DFT results

[r²SCAN with a full core hole] amorphous InGaZnO4 (cooled at 3 K/ps), O atom (neighbours In at 2.05 Å (which has 5 O), In at 2.06 Å (4 O), In at 2.17 Å (5 O); 3.0 Å from the defect) at an O vacancy (charge +2; the missing O was bonded to 2 In, 1 Ga and 1 Zn; nearest metals In at 2.4 Å, In at 2.5 Å, Zn at 2.5 Å, Ga at 2.9 Å and Ga at 3.4 Å) (remark: such values missed their lab check; a learned potential made the glass): shift of the onset of the O K-edge absorption (relative to the same atom without the defect) = -0.68 eV, shift of the centroid of the O K-edge absorption (relative to the same atom without the defect) = 0.00 eV